According to r2SCAN meta-GGA, IrCuIn2 in Pmmm has a formation energy of -0.03 eV per atom.
At the HSE06 hybrid DFT level, Hf2Pt2TlSb in I-42d shows a theoretical band gap of 1.09 eV.
According to MACE-MPA-0 (machine-learned potential), YPd2Al3 in P6/mmm has a formation energy of -0.87 eV per atom.
At the DFT (PBEsol) level, Ag2Cu5Al in I4/mmm shows a volume of 13.1 Å³ per atom.
At the r²SCAN+SOC level, Ti3TaN in Pm-3m shows a volume of 14.4 Å³ per atom.
According to LAK, FrYS2 in P6_3/mmc (remark: doubtful: it includes the strain energy of another functional's geometry) has a formation energy of -2.12 eV per atom.
According to DFT (PBEsol), Sc4PS4 in I4/m has a bulk modulus of 81 GPa.
According to SevenNet-l3i5+D3(BJ) (machine-learned potential), NaLi2Au3C6 in R32 has a formation energy of 0.29 eV per atom.
According to HSE12s, Cu2HfP2 in P-3m1 (2 GPa) has a density of states within about 0.2 eV of the Fermi level of 0.074 states/eV per atom.
According to HSEsol, TiCrSi3C5 in P3m1 has a lowest optical phonon at the zone centre (negative if imaginary) of 86.97 cm⁻¹.
At the HISS level, BeHg3S4 in I-42m (+1% biaxial strain in the (001) plane, other dimensions held) shows a theoretical smallest direct gap of 1.817 eV, an energy relative to the unstrained cell of 2.146 meV/atom and a mean in-plane stress, positive in tension of 1.535 GPa.
According to r2SCAN meta-GGA, ordered IrPTe0.75S0.25 in R3 ((0001) biaxial strain, ε = +1.5%) has an energy relative to the unstrained cell of 7.238 meV/atom and a mean in-plane stress, positive in tension of 4.232 GPa.
According to LAK, YN in P6_3/mmc (remark: doubtful: it includes the strain energy of another functional's geometry) has a formation energy of -1.83 eV per atom. As measured, YN (fcc, Fm-3m) has a formation enthalpy of -71.5 kcal/mol, or -1.55 eV/atom (298 K).
According to DFT (PBEsol), Ta4Zr2C3 in P31m has a lowest optical phonon at the zone centre (negative if imaginary) of 121.3 cm⁻¹.
According to HSE06 hybrid DFT, Sc4PdNi2Cu in R-3m has a theoretical band gap of 0.00 eV.
At the HISS level, Ba2Cu3S5 in Cmmm (remark: doubtful: it relaxed to a cell whose proportions differ from the given one's by over 8%) shows a theoretical band gap of 0.00 eV.
At the DFT (PBEsol) level, WHfSi2 in P21/m (remark: without LO-TO splitting) shows a highest zone-center phonon frequency of 444 cm⁻¹.
At the r2SCAN meta-GGA level, Cd2SiTe4 in I-42m shows a density of 5.182 g/cm³, a mean distance to the nearest neighbour of 2.616 Å, a lattice constant a of 6.571 Å, a lattice constant c of 11.33 Å and a mean distance from the Te site to its first shell of neighbours of 2.525 Å.
According to HSEsol, In4BAs3Sb2 in Cm has a theoretical band gap of 0.36 eV.
At the rVV10 level, ordered SnS1.5Te0.25Se0.25 in Cm shows a density of states within about 0.4 eV of the Fermi level of 0.157 states/eV per atom, a highest zone-centre vibration of the computed cell of 294.6 cm⁻¹ and an energy of mixing from Sn2S3Se and Sn2S3Te in the C2/m structure of 0.622 meV/atom.
At the MS1 level, Sr2CN2O in R-3m shows a formation energy of -1.51 eV per atom.
According to DFT (PBEsol), CsSrAs in P4/nmm has a volume of 40.0 Å³ per atom.
According to DFT (PBEsol), PbWF6 in P312 has a volume of 17.2 Å³ per atom.
According to r2SCAN meta-GGA, Ti3Pt in Pm-3n (+1% biaxial strain in the (111) plane) has a density of states within about 0.2 eV of the Fermi level of 1.181 states/eV per atom, an energy relative to the unstrained cell of 1.805 meV/atom and a mean in-plane stress, positive in tension of 1.952 GPa.